PBEsol gives ZrTlF₇ (P2₁/c) a net magnetic moment μ of 0.00 μ_B/atom. r2SCAN predicts that HfCuLuS₄ (P4₁22) has a ΔHf of -1.68 eV per atom. r2SCAN gives KLa5Zn2Ge2O6 (P-3m1) a net magnetic moment μ of 0.00 μ_B/atom. DD-r2SCANH with spin-orbit coupling gives GaBa₂SbO₆ (Fm-3m) a calculated E_gap of 3.01 eV.